YIn2GaN4 (Pmm2, orthorhombic) by r2SCAN+rVV10 -> formation energy -0.62 eV/atom
AcScTeO6 (P312, trigonal) by revTPSS -> formation energy -2.54 eV/atom